At the HSE06 level, orthorhombic Hf₄Sn₂Bi₅Sb (Fmm2) shows an average volume per atom of 25 A^3/atom.
According to PET-OMat-S (machine-learned potential), orthorhombic Si₂CGe (Pmn2₁) (uniaxial strain ∥ [010]: -1.2%) has an average volume per atom of 15 A^3/atom.
At the r2SCAN level, IrCu8 (I4/mmm) (-1.5% uniaxial strain along [110]) shows an average volume per atom of 12 A^3/atom.
According to r2SCAN, CdHg2ZnS4 (R3m) has an average volume per atom of 24 A^3/atom.
According to LDA, NaLi2TaO4 (C2/m) has an average volume per atom of 10 A^3/atom.
According to r2SCAN+rVV10, CoCu8 (I4/mmm) has an average volume per atom of 11 A^3/atom.
At the HSE06+D3(BJ) level, trigonal ordered SnS₀.₅Se₀.₅Te (P3m1) (under biaxial strain of -2% in the (0001) plane) shows an average volume per atom of 25 A^3/atom.
At the PET-MAD-S 1.6 (machine-learned potential) level, chalcopyrite zinc tin nitride (I-42d) (uniaxial strain ∥ [001]: +1%) shows an average volume per atom of 13 A^3/atom.